Computed values

a-Hf₀.₆Si₀.₄O₂/Si heterojunction by r²SCAN with hybrid band edges (remark: a learned potential made the glass; this method failed its lab check) -> electron injection barrier 1.778 eV, hole injection barrier 4.477 eV
In₀.₀₆₂₅Al₀.₉₃₇₅As₀.₈₁₂₅P₀.₁₈₇₅/Ge heterojunction, coherently strained to (110)-oriented GaAs by HSE06 + spin-orbit coupling -> band offset VBM(first layer) − VBM(second layer) -1.269 eV, calculated Eg(first layer) 1.984 eV, calculated Eg(second layer) 0.711 eV